Q: What does optB88-vdW on rev-vdW-DF2 geometries give for an ordered monolayer of the alkyne C8H6 (R-C≡CH → RCC* + ½ H2, R = phenyl) on Cu(100) (clean surface) (surface density 5.26 molecules per nm², 2 in each cell) (remark: this kind of calculation missed its lab check; such changes were mostly too negative; noisy by about 0.05 eV)?
A: The ΔWF upon coating is -1.66 eV.

Q: What does transition-state theory on HSE06-D3(BJ)//r²SCAN+rVV10 give for the reaction O-AlMe2* + H2O → O-AlMe(OH)* + CH4 (co-reactant's ligand exchange; following O-H* + AlMe3 → O-AlMe2* + CH4; the grafted Al is bonded to one O and one OH of the surface) on OH-terminated amorphous HfO2 (6.7 OH/nm²) (1.19 nm² supercell) (remark: r2SCAN+rVV10 missed its lab check on barriers; a higher saddle may lie on the way; one patch of a glass that a learned potential made; the barrier may be largely the molecule's release from another site)?
A: The log10 of the gas-surface reaction rate in s⁻¹ per free site at a reactant gas pressure of 1 Torr and 100 °C is -2.2, the log10 of the gas-surface reaction rate in s⁻¹ per free site at a reactant gas pressure of 1 Torr and 200 °C is -1.4, the log10 of the gas-surface reaction rate in s⁻¹ per free site at a reactant gas pressure of 1 Torr and 300 °C is -0.9, the log10 of the gas-surface reaction rate in s⁻¹ per free site at a reactant gas pressure of 1 Torr and 400 °C is -0.5, the log10(k/s⁻¹) from the adsorbed state at 100 °C is 0.7 and the log10(k/s⁻¹) from the adsorbed state at 200 °C is 3.3.

Q: What does DD-PBE0 on HSE06 geometries give for substitutional Na on the In site (NaIn) in indium phosphide InP (charge -1, spin 1/2, about C3v symmetry, nucleus: In with 4 P at 2.55 to 2.56 Å, 4.52 Å from the atom with the most spin, mean of 3 alike) (remark: the isotropic part lacks core polarization)?
A: The indium-115 isotropic HFC constant is -16.1 MHz and the ¹¹⁵In dipolar hyperfine coupling T (A∥ = A_iso + 2T) is -0.41 MHz.

Task: estimate the r²SCAN+rVV10 result for the etch step (*O)3SiF + HF(g) + NH3(g) → (*O)2SiF2 + *OH + NH3(g) (HF breaking the Si-O back bond, with NH3 as the proton's relay) on amorphous SiO2 with 1.4 free OH per nm² (at the Si that starts bonded to F at 1.58, O at 1.63, O at 1.63 and O at 1.65 Å, whose 1.65 Å bond breaks, 1.45 nm² cell) (remark: one patch of a glass that a learned potential made; one site of one small amorphous model; the surface is metastable, as it has a lower form).
Answer: vibrational zero-point term in the energy of co-adsorption of both unreacted molecules 0.16 eV and ΔE_ZPE (separated reactants → separated products) 0.12 eV

Q: What does r²SCAN+rVV10 give for a Pca2_1 ZrO2 (011) slab in vacuum (6 cation layers) (without surface passivation, polar axis along [001]) (remark: not checked against measurements; it may have no barrier to the lower form; only metastable)?
A: The mean Bader charge of the cations in cation layer 1 from the face the polarization points toward is 2.58 e, the mean Bader charge of the cations in cation layer 2 from the face the polarization points toward is 2.65 e, the mean Bader charge of the cations in cation layer 3 from the face the polarization points toward is 2.68 e, the mean Bader charge of the cations in cation layer 4 from the face the polarization points toward is 2.68 e, the mean Bader charge of the cations in cation layer 5 from the face the polarization points toward is 2.66 e and the mean Bader charge of the cations in cation layer 6 from the face the polarization points toward is 2.62 e.

Q: What does transition-state theory with Eckart tunneling on PBE0-D3(BJ)//ωB97X-D3(BJ) give for the gas-phase silylation reaction Hf(N(CH3)2)4 + Si2H6 → Hf(N(CH3)2)3(SiH3) + SiH3N(CH3)2 (remark: not checked against measurements)?
A: The log₁₀[k∞(100 °C)/(cm³ molec⁻¹ s⁻¹)] is -23.6, the log₁₀[k∞(200 °C)/(cm³ molec⁻¹ s⁻¹)] is -22.1, the log₁₀[k∞(300 °C)/(cm³ molec⁻¹ s⁻¹)] is -21.0 and the log₁₀[k∞(400 °C)/(cm³ molec⁻¹ s⁻¹)] is -20.2.

Task: estimate the HSE06 result for an interface-adjacent H interstitial in the Al2SiO5/GaN(0001) heterostructure (2.3 Å into amorphous Al2SiO5 from interface 2, N face (000-1) of GaN against Al2SiO5, bonded to 2 O at charge +1 and to 1 Al at charge -1) (remark: one site in one model; this method missed its lab check; includes rebonding).
Answer: mass-weighted atomic displacement on charge capture or emission, ΔQ (+1/-1) 9.8 amu^½ Å

Q: What does transition-state theory on rev-vdW-DF2//r²SCAN+rVV10 give for the reaction GeH3SiH3(g) + H* → GeH3* + SiH4(g) (exchange with a surface group; the two bonds swap partners) at a surface Sn atom next to Ge on H/Ge(001)-(2×1) (2.56 nm² supercell) (remark: not checked against measurements)?
A: The log10 of the gas-surface reaction rate in s⁻¹ per free site at a reactant gas pressure of 1 Torr and 300 °C is -8.5, the log10 of the gas-surface reaction rate in s⁻¹ per free site at a reactant gas pressure of 1 Torr and 400 °C is -6.9, the log10 of the gas-surface reaction rate in s⁻¹ per free site at a reactant gas pressure of 1 Torr and 500 °C is -5.7, the log10(k/s⁻¹) from the adsorbed state at 300 °C is 0.3, the log10(k/s⁻¹) from the adsorbed state at 400 °C is 2.2 and the log10(k/s⁻¹) from the adsorbed state at 500 °C is 3.6.

Q: What does r²SCAN+rVV10 give for a 2-atom Fe cluster on bare RuO2(110) (unreacted with the surface) (remark: this method missed its lab check; the slab's magnetism may be an artefact)?
A: The flat-lying to heaped or upright conversion energy is 2.59 eV.

Task: estimate the r2SCAN result for an O atom (bonded to 2 In and 1 Ga; 2.88 Å from the defect) at an O vacancy (charge 0; the missing O was bonded to 1 In and 2 Ga; nearest metals Ga at 1.4 Å, In at 1.9 Å, Ga at 2.2 Å, In at 3.6 Å and Ga at 3.7 Å) in In-Ga-O in the amorphous phase (In:Ga at. ratio 1:1) (remark: not checked against measurements; a learned potential made the glass; with the core hole its sign may differ).
Answer: O 1s XPS binding energy shift (initial-state approximation) referenced to the mean of all O sites in the defect-free film -0.40 eV and initial-state contribution to the O 1s binding energy shift, referenced to the same atom with no defect present 0.08 eV

Task: estimate the r²SCAN on r²SCAN+rVV10 geometries result for a surface N atom (bonded to 3 Al, and to Ta of the adsorbate; 0.1 Å above the adsorbate-free surface's top heavy atom; one of 2 alike) beside intact adsorbed TaCl5 on pristine AlN(10-10) (areal coverage of 1.08 per square nanometer) (remark: partly dissociated, with a bond stretched by over 18%; at best metastable, as a reacted form is lower).
Answer: ground-state QTAIM charge of N -2.04 e and Bader charge of N with the core hole (hole charge included) -1.61 e

Q: What does rev-vdW-DF2 give for the reaction CHCHCHCHCHC* → CCHCHCHCHC* + H* on Al/Ru-terminated RuAl(110)?
A: The C-H bond length in the transition state (breaking bond) is 1.46 angstrom, the magnitude of the imaginary vibrational wavenumber at the saddle point, slab kept rigid is 756 cm-1, the q_ads(TS), net Bader charge is -1.59 e and the change in forward activation energy on including zero-point energy is -0.16 eV.

Task: estimate the harmonic transition-state theory on optB88-vdW//rev-vdW-DF2 result for SiH2Cl2* → SiH2Cl* + Cl* over Si-terminated Mo3Si(110) in the presence of 3.0 CO per nm² (supercell area of 1.35 nm²) (remark: the same calculation in rev-vdW-DF2 missed its lab check on clean surfaces' barriers).
Answer: base-10 logarithm of the per-site reverse rate constant in s⁻¹ at 300 °C and unit coverages 8.5 and log10(reaction probability per collision from the gas) at 300 °C, site blocking by the layer ignored 0.0

Q: What does r2SCAN give for an O atom (bonded to 2 In and 2 Zn; 3.17 Å from the defect) at an O vacancy holding one H (charge +1; as H on metal; the missing O was bonded to 2 In and 2 Zn; nearest metals Zn at 1.7 Å, In at 2.0 Å, In at 2.6 Å, Zn at 2.8 Å and Zn at 3.0 Å) in a-In–Ga–Zn–O with cation ratio In:Ga:Zn = 5:1:6 (remark: such values missed their lab check; a learned potential made the glass)?
A: The C_Q (e²qQ/h) of ¹⁷O is -1.91 MHz and the quadrupole asymmetry parameter η is 0.30.

Task: estimate the HSE06 on r²SCAN geometries result for the 24 In atoms in a-In–Ga–Zn–O with cation ratio In:Ga:Zn = 2:3:1 (pristine structure from quench run 7) (remark: such values missed their lab check, which had only other elements; a learned potential made the glass).
Answer: mean abs(C_Q) of In-115 over all sites 202 MHz, mean absolute ¹¹⁵In quadrupolar coupling constant C_Q over the 12 sites coordinated by 5 O atoms 221 MHz and mean absolute ¹¹⁵In quadrupolar coupling constant C_Q over the 10 sites coordinated by 6 O atoms 189 MHz

Q: What does HSE06 give for N substituting for O near the a-HfO2/a-InGaZn4O7 interface (at a depth of 0.8 Å in amorphous InGaZn4O7 from interface 2, with 1 Hf, 1 In and 2 Zn nearest neighbors) (remark: one site in one model)?
A: The net spin moment, q = -1 is 0.00 μB, the shortest bond length of the N atom, to Zn, charge state -1 is 1.911 angstrom and the IAO atomic charge of N for the defect in charge state -1 is -1.33 e.

Task: estimate the PW6B95-D3(BJ)//ωB97X-D3(BJ) result for the gas-phase EtCp protonolysis (EtCp)Rh(CO)2 + CH3CH2OH → Rh(CH3CH2O)(CO)2 + EtCpH (EtCpH: 1-ethylcyclopentadiene) (remark: the same calculation in ωB97M-V missed its lab check on activation energies; the saddle lies below the separated products).
Answer: activation enthalpy ΔH‡ at 298 K for the singlet pathway from isolated reactants 103.7 kJ/mol

Task: estimate the r²SCAN+rVV10 result for SiMe3(NMe2) adsorbed on fluorinated bixbyite Y2O3(111), with 9.3 F per nm² (molecular adsorption, coverage 0.52 nm⁻²) (remark: one of several forms of this termination).
Answer: net QTAIM charge of the adsorbate 0.06 e and adsorbate-induced shift of the vacuum level -0.48 eV

Task: estimate the G0W0@ωB97X-D3(BJ)//ωB97X-D3(BJ) result for gaseous pyrazine (remark: not checked against measurements).
Answer: ionization energy of occupied level 11, counted from the highest, degenerate levels grouped 21.5 eV, ionization energy of occupied level 12, counted from the highest, degenerate levels grouped 21.5 eV, ionization energy of occupied level 13, counted from the highest, degenerate levels grouped 24.9 eV, ionization energy of occupied level 14, counted from the highest, degenerate levels grouped 28.3 eV and ionization energy of occupied level 15, counted from the highest, degenerate levels grouped 30.3 eV

Task: estimate the LAK on r²SCAN geometries result for an O atom (bonded to 3 In; 3.91 Å from the defect) at interstitial H (charge -1; as a hydroxyl; nearest metals In at 2.7 Å, In at 2.7 Å, In at 2.9 Å, In at 3.3 Å and In at 3.3 Å) in In-Zn-O in the amorphous phase (In:Zn at. ratio 5:1) (remark: such values missed their lab check; a learned potential made the glass; metals trap two of the electrons, and in HSE06 such forms are almost never as stable as charge +1; includes a lasting rearrangement of the glass).
Answer: C_Q (e²qQ/h) of ¹⁷O 4.60 MHz

Task: estimate the r2SCAN result for Ti on Si's site next to interstitial H in 4H-SiC [P63mc] (4H polytype, charge +1, on the Si site with 4 C at 1.88 to 1.89 Å).
Answer: C QTAIM charge (single atom, 2.0 Å from the defect centre, lower-valued of 2 site types there) -2.45 e, q_Bader(C) for one atom 2.0 Å from the defect center (higher of 2 distinct values at this distance) -1.93 e, C Bader charge averaged over 2 atoms located 2.1 Å from the center of the defect -2.46 e, Bader atomic charge at a single Si site (distance to defect centre: 3.0 Å) 2.75 e, Si Bader charge averaged over 3 atoms located 3.1 Å from the center of the defect 2.74 e and Bader atomic charge at a single C site (distance to defect centre: 3.1 Å) -2.58 e

Q: What does BEEF-vdW on rev-vdW-DF2 geometries give for an ordered monolayer of the carboxylic acid C13H26O2 (R-COOH → RCOO* + H*, R = dodecyl, H* on a surface anion) on clean rutile GeO2 (110) surface (surface density 3.74 molecules per nm², 2 in each cell) (remark: this kind of calculation missed its lab check; sensitive to the slab's thickness; such changes were mostly too negative)?
A: The surface-dipole contribution to the work function change on coating (vacuum-level step, no band bending) is -2.43 eV.

Task: estimate the rev-vdW-DF2 result for an ordered monolayer of the sulfonic acid C18H38O3S (R-SO3H → RSO3* + ½ H2, R = octadecyl) on Ir(111) (clean surface) (remark: this kind of calculation missed its lab check).
Answer: energetically most favorable coverage on a per-molecule basis (out of 3.93, 4.49 and 5.24) 3.93 molecules/nm²

Q: What does r²SCAN ΔSCF give for a Zn atom (neighbours O at 1.93, 2.00, 2.03 and 2.07 Å; nearest metal Ga at 2.83 Å) in Ga-Zn-O in the amorphous phase (Ga:Zn at. ratio 5:1) (pristine structure from quench run 4) (remark: not checked against measurements; a learned potential made the glass)?
A: The zinc 2p core-level binding energy minus its mean value in the film without defects is 0.11 eV.